ZnSe (space group R3m, #160), (11$\bar{2}$0) surface, 6.0 Å thick layer
functional: r²SCAN
ionisation energy: 6.13 eV
experiment: ZnSe (F-43m): ionisation energy 6.82 eV (vacuum-cleaved surface)

In3Ga2P5 (space group Imm2), (010) surface, 10.1 Å film
functional: TASK
ionisation energy: 5.21 eV

BaCrO$_{4}$ (space group I4$_{1}$/amd, #141), (1 1 0) surface, 8.3 Å thick layer
functional: PBEsol
ionisation energy: 6.83 eV

Cd$_{2}$OTe (space group I$\bar{4}$2d, #122), (1 1 0) surface, 8.2 Å thick layer
functional: TM
ionisation energy: 5.21 eV

Sr$_{3}$BeN$_{2}$O (space group P4/mmm, #123), (1 1 0) surface, 5.3 Å thick layer
functional: r²SCAN
ionisation energy: 2.74 eV

ScWN$_{3}$ (space group P2$_{1}$/m, #11), (0 1 0) surface, 5.2 Å thick layer
functional: r²SCAN
ionisation energy: 4.37 eV

CsNaCd2Sb2 (space group P-3m1), (11-20) surface, 12.1 Å film
functional: r²SCAN
ionisation energy: 3.73 eV

MgZn$_{3}$O$_{4}$ (space group I4/mmm, #139), (1 0 0) surface, 8.5 Å thick layer
functional: r²SCAN+D4
ionisation energy: 4.92 eV

Rb2AuCl (space group R-3m), (10-10) surface, 8.1 Å film
functional: mBEEF
ionisation energy: 3.34 eV

orthorhombic CaGeO$_{3}$ perovskite, (1 0 0) surface, 10.6 Å thick layer
functional: r²SCAN
ionisation energy: 6.59 eV

ZnGaBi (space group F$\bar{4}$3m, #216), (1 1 0) surface, 18.6 Å thick layer
functional: r²SCAN
ionisation energy: 4.18 eV

Ga$_{3}$NAsSb (space group Cm, #8), (0 1 0) surface, 3.8 Å thick layer
functional: MGGAC
ionisation energy: 5.85 eV

MgZn$_{4}$S$_{3}$Te$_{2}$ (space group R3m, #160), (11$\bar{2}$0) surface, 8.0 Å thick layer
functional: OFR2
ionisation energy: 5.64 eV

SnH$_{2}$F$_{2}$ (space group P2$_{1}$, #4), isolated sheet, layer number N = 1
functional: r²SCAN-L
ionisation energy: 6.19 eV

Sc$_{2}$Te$_{3}$ (space group P2$_{1}$/m, #11), (0 1 0) surface, 4.1 Å thick layer
functional: WC
ionisation energy: 5.60 eV

Ga$_{5}$P$_{4}$Sb (space group Cm, #8), (0 1 0) surface, 7.9 Å thick layer
functional: HSE12
ionisation energy: 5.76 eV